Computed values

With PBEsol ΔSCF on r²SCAN+rVV10 geometries, we obtain for a surface Ta atom (bonded to 10 Ta, and to Cl and Si of the adsorbate; 0.1 Å above the adsorbate-free surface's top heavy atom) beside reacted Si2Cl6 (split into ClSi (on Ta), 5 × Cl (on Ta) and Si (on Ta)) on clean Ta(110) (θ = 0.81 nm⁻²) (remark: its lab check passed, but had no case like this; other products may be lower) a Ta 4f7/2 binding energy (referenced to the Fermi level, calibrated to one measured line) of 22.13 eV and a Ta 4f7/2 binding energy shift relative to the substrate peak of 0.56 eV.